Simulation summary

Formula	System	Method	Remark	Result
near-interfacial C DB (three back bonds to Si) with added F in model 3 of a stack of SiO2 on {0001}-oriented 4H-SiC	0.9 Å deep in 4H-SiC, interface 2, C-face (000-1) 4H-SiC/SiO2	DFT-r2SCAN	one site in one model; the site was built around H, so may be tight; a lower structure may be missing; a nearby site is lower; a lower state of another sort isn't counted; not checked against measurements	energy released on binding a free F atom, with the defect in charge state -1 both before and after 2.55 eV
V_O with added F near the a-Al2O3/a-InGaZnO4 interface	d_int = 1.5 Å (in a-InGaZnO4, from interface #1)	DFT-HSE06	one site in one model; a nearby site is lower; a lower state of another sort isn't counted; a lower structure may be missing; not checked against measurements	dissociation energy for release of a free F atom, E_F = E_VBM of a-InGaZnO4 2.96 eV; binding energy E_b referenced to an isolated F atom, positive for a bound state, for the Fermi level at the middle of the amorphous InGaZnO4 band gap 4.27 eV; F binding energy with E_F at the conduction band edge of a-InGaZnO4 (free-atom reference, positive = bound) 5.58 eV
V_O with added F near the a-Al2O3/a-In3GaZn2O8 interface	d_int = 0.6 Å (in a-In3GaZn2O8, from interface #2)	DFT-HSE06	one site in one model; not checked against measurements	energy released on binding a free F atom, with the defect in charge state +1 both before and after 6.61 eV
Al on Ga's site with added F near the interface of amorphous SiO2 on amorphous InGaZnO4 (model 2)	6.4 Å into the amorphous InGaZnO4 from interface 1	DFT-HSE06	one site in one model; includes a wider rearrangement of the stack; an unsure charge correction; its depth differs with its charge; not checked against measurements	dissociation energy for release of a free F atom, E_F = E_VBM of a-InGaZnO4 5.11 eV
Si dangling bond (backed by three O) with added F near the interface of SiO2 on Si(001) (model 4)	d_int = 3.3 Å (in a-SiO2, from interface #1)	HISS	one site in one model; the site was built around H, so may be tight; a lower structure may be missing; not checked against measurements	energy released on binding a free F atom, with the defect in charge state 0 both before and after 7.07 eV; F binding energy with respect to the isolated atom, Fermi energy at the conduction-band edge of Si (positive if binding is favourable) 7.07 eV
V_O with added F near the a-HfO2/a-In3GaZn2O8 interface	d_int = 0.5 Å (in a-In3GaZn2O8, from interface #1)	DFT-r2SCAN	one site in one model; a lower structure may be missing; not checked against measurements	dissociation energy for release of a free F atom, E_F = E_VBM of a-In3GaZn2O8 4.95 eV; binding energy E_b referenced to an isolated F atom, positive for a bound state, for the Fermi level at the middle of the amorphous In3GaZn2O8 band gap 5.54 eV
V_O with added F near the a-HfO2/a-InGaZnO4 interface	d_int = 2.4 Å (in a-InGaZnO4, from interface #1)	DFT-r2SCAN	one site in one model; includes a wider rearrangement of the stack; a lower structure may be missing; not checked against measurements	dissociation energy for release of a free F atom, E_F = E_VBM of a-InGaZnO4 3.26 eV; binding energy E_b referenced to an isolated F atom, positive for a bound state, for the Fermi level at the middle of the amorphous InGaZnO4 band gap 4.01 eV; F binding energy with E_F at the conduction band edge of a-InGaZnO4 (free-atom reference, positive = bound) 4.77 eV
V_O with added F near the a-HfO2/a-InGa3Zn2O8 interface	d_int = 0.1 Å (in a-HfO2, from interface #2)	DFT-HSE06	one site in one model; not checked against measurements	energy released on binding a free F atom, with the defect in charge state +1 both before and after 5.79 eV
F-decorated dangling bond on an As atom bonded to two Ga and one In near the interface between Al2O3 and the In0.5Ga0.5As(110) substrate	in In0.5Ga0.5As, 1.0 Å from interface 2 (lower (110) face of In0.5Ga0.5As, against Al2O3)	DFT-HSE06	one site in one model; the site was built around H, so may be tight; a lower structure may be missing; the passivant doesn't stay bonded at the defect; the defect moves or rebonds away from this site; not checked against measurements	binding energy relative to an isolated F atom with the Fermi level at the conduction band minimum of In0.5Ga0.5As (positive = bound) 3.28 eV
V_O with added F near the a-HfO2/a-InGaZn4O7 interface	d_int = 0.6 Å (in a-InGaZn4O7, from interface #1)	DFT-r2SCAN	one site in one model; not checked against measurements	energy released on binding a free F atom, with the defect in charge state +1 both before and after 6.35 eV